DFT results

| Compound | Symmetry | Method | Result |
|---|---|---|---|
| NbRuB | #51 | r2SCAN | NN B–B separation 1.91 Å; Ru–B nearest-neighbor distance 2.22 Å; Nb–B nearest-neighbor distance 2.37 Å |
| CoPt | #51 | r2SCAN | Co–Pt nearest-neighbor distance 2.61 Å |
| Pd2Au2Zn5 | #2 | r2SCAN | Pd–Zn nearest-neighbor distance 2.58 Å; Au–Zn nearest-neighbor distance 2.63 Å |
| KBa2Ni2F9 | #160 | r²SCAN+U | Ni–F nearest-neighbor distance 1.95 Å; Ba–F nearest-neighbor distance 2.65 Å; K–F nearest-neighbor distance 2.76 Å |
| AlPuO3 | #221 | r2SCAN | Al–O nearest-neighbor distance 1.87 Å; Pu–O nearest-neighbor distance 2.65 Å |
| AuBS2 | #15 | r²SCAN+rVV10 | B–S nearest-neighbor distance 1.92 Å; Au–S nearest-neighbor distance 2.32 Å |
| La4NiIn | #15 | r2SCAN | La–Ni nearest-neighbor distance 2.73 Å; La–In nearest-neighbor distance 3.31 Å |
| Sc6SnGe2Se3 | #12 | r2SCAN | Sc–Ge nearest-neighbor distance 2.70 Å; Sc–Se nearest-neighbor distance 2.73 Å; Sc–Sn nearest-neighbor distance 2.84 Å |